DFT results

r²SCAN+rVV10 with HSE06 band edges gives a Cu3Au (111)/SnO2 (110) stack an electron injection barrier of -0.16 eV.
r²SCAN+rVV10 with dielectric-dependent hybrid r²SCAN band edges gives tetragonal CuInS2 (110)/cubic BeTe (110) a VBO (CuInS2 − BeTe) of -0.18 eV.
r²SCAN+rVV10 gives an Ir (111)/IrSi (010) stack an interfacial separation of 1.96 Å.
r²SCAN+rVV10 with HSE06 band edges gives the single-layer SnO/Ni (100) interface (remark: this method failed a lab check: a barrier's change between two contacts, against spectra) an electron injection barrier of 1.811 eV and a hole injection barrier of 2.177 eV.
r²SCAN+rVV10 with HSE06 band edges predicts that SiO2 (101) (P4_12_12)/hexagonal BN (0001) has a VBO (SiO2 − BN) of -2.64 eV and a CBO (SiO2 − BN) of -0.61 eV.
r²SCAN+rVV10 gives tetragonal CuGaTe2 (110)/tetragonal CdSnP2 (110) (remark: not checked against measurements) a VBO (CuGaTe2 − CdSnP2) of 0.70 eV and a CBO (CuGaTe2 − CdSnP2) of 0.47 eV.
r²SCAN+rVV10 gives cubic ScAl3 (100) on top of rhombohedral InSe (0001) a shortest interatomic distance across the interface of 2.61 Å and an interfacial dipole energy of -1.02 eV.
r²SCAN+rVV10 with HSE06 band edges predicts that orthorhombic SrV2O6 (001)/InSe (0001) (P6_3/mmc) has a VBO (SrV2O6 − InSe) of -2.45 eV and a CBO (SrV2O6 − InSe) of 0.63 eV.
r²SCAN+rVV10 with HSE06 band edges gives tetragonal CdGeAs2 (110)/orthorhombic BiInO3 (100) a VBO (CdGeAs2 − BiInO3) of 1.89 eV.
r²SCAN+rVV10 predicts that orthorhombic ScAlN2 (110) [wurtzite (10-10)] on top of cubic Sc2O3 (110) has a work of separation of 2.26 J m⁻², a shortest interatomic distance across the interface of 1.86 Å and an interfacial dipole energy of 0.36 eV.
r²SCAN+rVV10 gives cubic InAs (110) on top of tetragonal AgAlTe2 (110) a work of separation of 1.07 J m⁻², a shortest interatomic distance across the interface of 2.45 Å and a dipole at the interface of -0.14 eV.
r²SCAN+rVV10 with dielectric-dependent hybrid r²SCAN band edges predicts that tetragonal AgAlS2 (110)/tetragonal ZnGeP2 (110) (remark: not checked against measurements) has a VBO (AgAlS2 − ZnGeP2) of -1.49 eV and a CBO (AgAlS2 − ZnGeP2) of 0.44 eV.
r²SCAN with HSE06 band edges gives the ScAg/GaAs (110) metal-semiconductor junction (remark: this method failed its lab check) an electron injection barrier of 0.25 eV and a hole injection barrier of 0.97 eV.
r²SCAN predicts that the largely disordered Ca3Mo/amorphous HfO2 interface, interfacial oxygen 7 nm⁻² (remark: a learned potential made the glass; this method failed its lab check) has a metal gate effective work function of 3.353 eV.
r²SCAN+rVV10 gives cubic Ba3SnO (111) on top of hexagonal MoTe2 (0001) a shortest interatomic distance across the interface of 3.44 Å and an interfacial dipole energy of -1.60 eV.
r²SCAN predicts that the Ru2Si/Si (111) metal-semiconductor junction, with segregated C has an interfacial energy per unit area (γ_int) of 0.46 J m⁻².
r²SCAN+rVV10 predicts that rhombohedral MgPSe3 (0001) on top of rhombohedral LaAlO3 (0001) has a work of separation of 0.30 J m⁻², a shortest interatomic distance across the interface of 3.13 Å and an interfacial dipole energy of 0.01 eV.
r²SCAN predicts that the Na/β-Ga2O3 (001) metal-semiconductor junction has an interfacial energy per unit area (γ_int) of -2.22 J m⁻².
r²SCAN gives the Mo3Si/Si (001) metal-semiconductor junction, with segregated Se an interfacial energy per unit area (γ_int) of 1.33 J m⁻².
r²SCAN with HSE06 band edges predicts that the PtSn4/6H-SiC (000-1) metal-semiconductor junction (remark: this method failed its lab check) has an electron injection barrier of 2.17 eV and a hole injection barrier of 0.73 eV.
r²SCAN+rVV10 with HSE06 band edges predicts that orthorhombic AgCuS (100)/rhombohedral TlErS2 (0001) (remark: 4f levels left out) has a VBO (AgCuS − TlErS2) of -0.13 eV and a CBO (AgCuS − TlErS2) of -0.82 eV.
r²SCAN gives the crystalline PtRe/amorphous ZrO2 interface (remark: a learned potential made the glass; this method failed its lab check) a metal gate effective work function of 4.582 eV.
r²SCAN predicts that the LuB2/AlGaAs2 (110) metal-semiconductor junction has an interfacial energy per unit area (γ_int) of 0.87 J m⁻².
r²SCAN gives the Ca/CdTe (001) metal-semiconductor junction an interfacial energy per unit area (γ_int) of -3.44 J m⁻².